Calculated properties

Al0.67Sc0.33N (wurtzite), Mg content 4.17% and Ti content 4.17% of cation sites (σ = 0, Al28Sc16Ti2Mg2N48 SQS (one configuration), homogeneous P reversal, wurtzite → h-BN-like → inverted wurtzite) was studied in HSE06 on r²SCAN+rVV10 geometries, where its calculated Eg (at the transition state) equals 2.5 eV.
Ti on C's site in 4H-SiC (P63mc) (4H polytype, hexagonal (h) C site, charge +1, 1 unpaired electron, Ti relaxed off the site, like an interstitial beside a vacancy) was studied in r²SCAN + T-matrix (remark: not checked against measurements; the defect's scattering is probably a little low; a charged defect's resonance can depend on the cell's size; leaves out scattering by the defect's spin or reorientation), where its f_res,min from the phonon scattering phase shifts, sharp or broad resonance equals 5.1 THz.
The reaction Al* + 3 F* + 3 Hacnac(g) → Al vacancy + Al(acnac)3(g) + 3 HF(g) (acnac = 4-iminopent-2-en-2-olate) at a top Al atom (originally bonded to 3 F and 3 O) on fluorinated α-Al2O3(0001), with 10.2 F per nm² (in a rebuilt form of the surface, 1.37 nm² cell) was studied in RPBE//r²SCAN+rVV10 (remark: r2SCAN+rVV10 missed its lab check on which materials etch; the surface has many rebuilt forms, and lower ones may exist), where its net reaction energy per atom removed equals 3.34 eV.
A Zn atom (bonded to 4 O; 3.73 Å from the defect) at interstitial H (charge -1; as H on metal; nearest metals Zn at 1.6 Å, Zn at 1.9 Å, In at 2.0 Å, Zn at 2.2 Å and In at 3.4 Å) in amorphous In-Ga-Zn oxide (In:Ga:Zn = 5:1:6) was studied in LAK on r²SCAN geometries (remark: such values missed their lab check; a learned potential made the glass; usually not the lowest form at this charge), where its QCC C_Q for Zn-67 equals 15.3 MHz.
The In–Te complex (In_Si–Te_Si) in silicon (Si) (μ_tot(q = +1) = 0 μB, μ_tot(q = 0) = 1 μB) was studied in HSE06 (remark: depends on the cell's size; such values missed their lab check), where its emission linewidth at 0 K for hole capture by the 0 charge state equals 0.06 eV.
Within PBEsol ΔSCF on HSE06 geometries, a Si atom (bonded to 4 O at 1.58 to 1.69 Å; 2.3 Å from the defect's centre; 2.4 Å into the amorphous SiO2 from the interface at the N face (000-1) of GaN) at interstitial H (charge +1; 3.4 Å into the amorphous SiO2 from the interface at the N face (000-1) of GaN) in a stack of GaN with SiO2 films on its polar faces (remark: atoms' shifts narrowly missed their lab check; one small model of the interface; the frozen core made Si's shifts 12% too large in test molecules) is found to have a ΔEB(Si 2p) referenced to the average line position inside the a-SiO2 layer without the defect of 0.68 eV, a ΔE_init(Si 2p) relative to the mean binding energy inside defect-free a-SiO2 of 0.99 eV and a Si 2p final-state shift, referenced to the mean peak position in the interior of the pristine amorphous SiO2 of -0.31 eV.
boron arsenide (BAs) (F-43m) ([11-2] shear on (111) at fixed hydrostatic p = 8 GPa, other σij relaxed, σ and ε taken with respect to the unsheared state at p) was studied in r²SCAN, where its true (Cauchy) shear stress when sheared by 21% equals 17.8 GPa, its true (Cauchy) shear stress when sheared by 24.5% equals 18.9 GPa, its true (Cauchy) shear stress when sheared by 28% equals 19.8 GPa, its true (Cauchy) shear stress when sheared by 31.5% equals 20.3 GPa, its true (Cauchy) shear stress when sheared by 35% equals 21.0 GPa and its true (Cauchy) shear stress when sheared by 38.5% equals 21.4 GPa.
CH2CHCH2-precovered Ir(211) (1.8 CH2CHCH2 per nm²) with adsorbed O3 (A = 1.09 nm²) was studied in optB88-vdW//rev-vdW-DF2 (remark: the same calculation in rev-vdW-DF2 missed its lab check on clean surfaces; a stray imaginary mode, so a lower structure may lie near; an adsorbed state may be short-lived; it may split as it lands), where its ΔE_ads (negative for stable adsorption) equals -3.69 eV.